{"compound": "gas-phase protolysis ScCp2Cl + HBr → ScCp2Br + HCl", "method": "collision-limit rate theory on ωB97M-V//ωB97X-D3(BJ)", "remark": "this method missed its lab check on rates; no saddle was found, and the real rate may be far lower", "log10 rate constant (upper bound, cm3 molecule-1 s-1, 100 °C, high-P limit)": -9.7, "log10 rate constant (upper bound, cm3 molecule-1 s-1, 200 °C, high-P limit)": -9.7, "log10 rate constant (upper bound, cm3 molecule-1 s-1, 300 °C, high-P limit)": -9.7, "log10 rate constant (upper bound, cm3 molecule-1 s-1, 400 °C, high-P limit)": -9.7}
{"compound": "gas-phase reaction Hf(CH3O)3Cp + cyclo[NHSiH2NHSiH2] → Hf(NHSiH2NHSiH2OCH3)(CH3O)2Cp", "system": "second reactant: a molecular model of a silazane ring of two Si; surface modeled: silicon nitride", "method": "collision-limit rate theory on ωB97M-V//ωB97X-D3(BJ)", "remark": "not checked against measurements; no saddle was found, and the real rate may be far lower; the new group bends back onto the metal, which a surface may not allow; a structure keeps a stray imaginary mode; a second search found a slower path, over a saddle", "log10 rate constant (upper bound, cm3 molecule-1 s-1, 100 °C, high-P limit)": -9.6, "log10 rate constant (upper bound, cm3 molecule-1 s-1, 200 °C, high-P limit)": -9.5, "log10 rate constant (upper bound, cm3 molecule-1 s-1, 300 °C, high-P limit)": -9.5, "log10 rate constant (upper bound, cm3 molecule-1 s-1, 400 °C, high-P limit)": -9.5}
{"compound": "the gas-phase protolysis SnCl2 + HN(CH3)2 → Sn(N(CH3)2)Cl + HCl", "method": "collision-limit rate theory on PW6B95-D3(BJ)//ωB97X-D3(BJ)", "remark": "the same calculation in ωB97M-V missed its lab check on rates; no saddle was found, and the real rate may be far lower", "log10 rate constant (upper bound, cm3 molecule-1 s-1, 100 °C, high-P limit)": -21.3, "log10 rate constant (upper bound, cm3 molecule-1 s-1, 200 °C, high-P limit)": -19.0, "log10 rate constant (upper bound, cm3 molecule-1 s-1, 300 °C, high-P limit)": -17.5, "log10 rate constant (upper bound, cm3 molecule-1 s-1, 400 °C, high-P limit)": -16.4}
{"compound": "the gas-phase ligand exchange TiH3Br + BH3 → TiH4 + BH2Br", "method": "collision-limit rate theory on r2SCAN-D4//ωB97X-D3(BJ)", "remark": "not checked against measurements; no saddle was found, and the real rate may be far lower; the pair may be trapped as a complex", "log10 rate constant (upper bound, cm3 molecule-1 s-1, 100 °C, high-P limit)": -27.5, "log10 rate constant (upper bound, cm3 molecule-1 s-1, 200 °C, high-P limit)": -23.6, "log10 rate constant (upper bound, cm3 molecule-1 s-1, 300 °C, high-P limit)": -21.1, "log10 rate constant (upper bound, cm3 molecule-1 s-1, 400 °C, high-P limit)": -19.3}
{"compound": "the gas-phase abstraction SiH(CH3)3 + Br → Si(CH3)3 + HBr", "method": "collision-limit rate theory on ωB97M-V//ωB97X-D3(BJ)", "remark": "no saddle was found, and the real rate may be far lower", "log10 rate constant (upper bound, cm3 molecule-1 s-1, 100 °C, high-P limit)": -13.7, "log10 rate constant (upper bound, cm3 molecule-1 s-1, 200 °C, high-P limit)": -12.5, "log10 rate constant (upper bound, cm3 molecule-1 s-1, 300 °C, high-P limit)": -11.6, "log10 rate constant (upper bound, cm3 molecule-1 s-1, 400 °C, high-P limit)": -11.0}
{"compound": "gas-phase ligand-exchange reaction NbH₃Cl₂ + AlH₃ → NbH₄Cl + AlH₂Cl", "method": "collision-limit rate theory on CCSD(T)//ωB97X-D3(BJ)", "remark": "not checked against measurements; no saddle was found, and the real rate may be far lower; the pair may be trapped as a complex", "log10 rate constant (upper bound, cm3 molecule-1 s-1, 100 °C, high-P limit)": -15.8, "log10 rate constant (upper bound, cm3 molecule-1 s-1, 200 °C, high-P limit)": -14.1, "log10 rate constant (upper bound, cm3 molecule-1 s-1, 300 °C, high-P limit)": -13.0, "log10 rate constant (upper bound, cm3 molecule-1 s-1, 400 °C, high-P limit)": -12.3}
{"compound": "insertion channel of the gas-phase SiCl₂ + YCl₃ reaction leading to Y(SiCl₃)Cl₂", "method": "collision-limit rate theory on PBE0-D3(BJ)//ωB97X-D3(BJ)", "remark": "the same calculation in ωB97M-V missed its lab check on rates; no saddle was found, and the real rate may be far lower; a species has a lower isomer; may be far slower at low pressure; the bond is only partly broken in the product", "log10 rate constant (upper bound, cm3 molecule-1 s-1, 100 °C, high-P limit)": -9.6, "log10 rate constant (upper bound, cm3 molecule-1 s-1, 200 °C, high-P limit)": -9.5, "log10 rate constant (upper bound, cm3 molecule-1 s-1, 300 °C, high-P limit)": -9.5, "log10 rate constant (upper bound, cm3 molecule-1 s-1, 400 °C, high-P limit)": -9.4}
{"compound": "gas-phase ligand-exchange reaction ScH₂Br + SiH₄ → ScH₃ + SiH₃Br", "method": "collision-limit rate theory on PBE0-D3(BJ)//ωB97X-D3(BJ)", "remark": "not checked against measurements; no saddle was found, and the real rate may be far lower", "log10 rate constant (upper bound, cm3 molecule-1 s-1, 100 °C, high-P limit)": -30.2, "log10 rate constant (upper bound, cm3 molecule-1 s-1, 200 °C, high-P limit)": -25.8, "log10 rate constant (upper bound, cm3 molecule-1 s-1, 300 °C, high-P limit)": -22.9, "log10 rate constant (upper bound, cm3 molecule-1 s-1, 400 °C, high-P limit)": -20.8}
{"compound": "the gas-phase silylation YCl3 + SiHCl3 → Y(SiCl3)Cl2 + HCl", "method": "collision-limit rate theory on PBE0-D3(BJ)//ωB97X-D3(BJ)", "remark": "not checked against measurements; no saddle was found, and the real rate may be far lower; a species has a lower isomer; an atom bridges the metal and another atom in the product", "log10 rate constant (upper bound, cm3 molecule-1 s-1, 100 °C, high-P limit)": -29.6, "log10 rate constant (upper bound, cm3 molecule-1 s-1, 200 °C, high-P limit)": -25.4, "log10 rate constant (upper bound, cm3 molecule-1 s-1, 300 °C, high-P limit)": -22.7, "log10 rate constant (upper bound, cm3 molecule-1 s-1, 400 °C, high-P limit)": -20.8}
{"compound": "homogeneous gas-phase protolytic reaction between ScCl₃ and HBr producing ScBrCl₂ and HCl", "method": "collision-limit rate theory on PBE0-D3(BJ)//ωB97X-D3(BJ)", "remark": "the same calculation in ωB97M-V missed its lab check on rates; no saddle was found, and the real rate may be far lower", "log10 rate constant (upper bound, cm3 molecule-1 s-1, 100 °C, high-P limit)": -9.6, "log10 rate constant (upper bound, cm3 molecule-1 s-1, 200 °C, high-P limit)": -9.6, "log10 rate constant (upper bound, cm3 molecule-1 s-1, 300 °C, high-P limit)": -9.5, "log10 rate constant (upper bound, cm3 molecule-1 s-1, 400 °C, high-P limit)": -9.5}
{"compound": "homogeneous gas-phase protolytic reaction between InF₂I and HI producing InFI₂ and HF", "method": "collision theory for hard spheres 5 Å across", "remark": "not checked against measurements; no saddle was found, and the real rate may be far lower", "log10 rate constant (upper bound, cm3 molecule-1 s-1, 100 °C, high-P limit)": -9.6, "log10 rate constant (upper bound, cm3 molecule-1 s-1, 200 °C, high-P limit)": -9.6, "log10 rate constant (upper bound, cm3 molecule-1 s-1, 300 °C, high-P limit)": -9.5, "log10 rate constant (upper bound, cm3 molecule-1 s-1, 400 °C, high-P limit)": -9.5}
{"compound": "homogeneous gas-phase protolytic reaction between ScCl₂F and HF producing ScClF₂ and HCl", "method": "collision theory for hard spheres 5 Å across", "remark": "not checked against measurements; no saddle was found, and the real rate may be far lower", "log10 rate constant (upper bound, cm3 molecule-1 s-1, 100 °C, high-P limit)": -9.3, "log10 rate constant (upper bound, cm3 molecule-1 s-1, 200 °C, high-P limit)": -9.2, "log10 rate constant (upper bound, cm3 molecule-1 s-1, 300 °C, high-P limit)": -9.2, "log10 rate constant (upper bound, cm3 molecule-1 s-1, 400 °C, high-P limit)": -9.2}
{"compound": "the gas-phase ligand exchange ZrF4 + TiCl4 → ZrClF3 + TiCl3F", "method": "collision-limit rate theory on r2SCAN-D4//ωB97X-D3(BJ)", "remark": "not checked against measurements; no saddle was found, and the real rate may be far lower", "log10 rate constant (upper bound, cm3 molecule-1 s-1, 100 °C, high-P limit)": -9.6, "log10 rate constant (upper bound, cm3 molecule-1 s-1, 200 °C, high-P limit)": -9.6, "log10 rate constant (upper bound, cm3 molecule-1 s-1, 300 °C, high-P limit)": -9.6, "log10 rate constant (upper bound, cm3 molecule-1 s-1, 400 °C, high-P limit)": -9.5}
{"compound": "gas-phase ligand-exchange reaction WBr₅ + Al(CH₃)₂Cl → WBr₄Cl + Al(CH₃)₂Br", "method": "collision-limit rate theory on PBE0-D3(BJ)//ωB97X-D3(BJ)", "remark": "not checked against measurements; no saddle was found, and the real rate may be far lower; strong spin-orbit coupling is left out", "log10 rate constant (upper bound, cm3 molecule-1 s-1, 100 °C, high-P limit)": -10.0, "log10 rate constant (upper bound, cm3 molecule-1 s-1, 200 °C, high-P limit)": -9.9, "log10 rate constant (upper bound, cm3 molecule-1 s-1, 300 °C, high-P limit)": -9.9, "log10 rate constant (upper bound, cm3 molecule-1 s-1, 400 °C, high-P limit)": -9.8}
{"compound": "homogeneous gas-phase protolytic reaction between In(CH₃O)Cl₂ and CH₃OH producing In(CH₃O)₂Cl and HCl", "method": "collision-limit rate theory on CCSD(T)//ωB97X-D3(BJ)", "remark": "the same calculation in ωB97M-V missed its lab check on rates; no saddle was found, and the real rate may be far lower", "log10 rate constant (upper bound, cm3 molecule-1 s-1, 100 °C, high-P limit)": -21.4, "log10 rate constant (upper bound, cm3 molecule-1 s-1, 200 °C, high-P limit)": -19.1, "log10 rate constant (upper bound, cm3 molecule-1 s-1, 300 °C, high-P limit)": -17.5, "log10 rate constant (upper bound, cm3 molecule-1 s-1, 400 °C, high-P limit)": -16.4}
{"compound": "the gas-phase ligand exchange YCl3 + Al(C2H5)3 → Y(C2H5)Cl2 + Al(C2H5)2Cl", "method": "collision-limit rate theory on CCSD(T)//ωB97X-D3(BJ)", "remark": "not checked against measurements; no saddle was found, and the real rate may be far lower; the pair may be trapped as a complex", "log10 rate constant (upper bound, cm3 molecule-1 s-1, 100 °C, high-P limit)": -15.4, "log10 rate constant (upper bound, cm3 molecule-1 s-1, 200 °C, high-P limit)": -13.9, "log10 rate constant (upper bound, cm3 molecule-1 s-1, 300 °C, high-P limit)": -12.9, "log10 rate constant (upper bound, cm3 molecule-1 s-1, 400 °C, high-P limit)": -12.2}